monoclinic ZrO2, V_Zr, charge -3, spin 1/2, about C1 symmetry, nucleus: Zr with 7 O at 1.92 to 2.32 Å, 2.12 Å from the atom with the most spin by hybrid DFT (HSE06) (remark: this charge is never the stable one; the isotropic part is numerically unsure by about 3 MHz; the isotropic part lacks core polarization) → isotropic component of the ⁹¹Zr hyperfine tensor 10.7 MHz